{"formula": "diamond cubic Si", "sg": "Fd-3m", "case": "C on Si's site next to N on Si's site, charge -1, C3v symmetry", "xc": "r2SCAN meta-GGA", "mean distance from C to 3 Si neighbours (for the defect's C, 64-site cell, one k-point) [Å]": 1.875, "mean distance from N to 3 Si neighbours (for the defect's N, 64-site cell, one k-point) [Å]": 1.841, "net spin moment [μB]": 0}